formula  space group  functional  volume [Å³ per atom]
orthorhombic Ba₂OI₂  Cmmm, No. 65  PET-MAD-S 1.6 (machine-learned potential)  34.8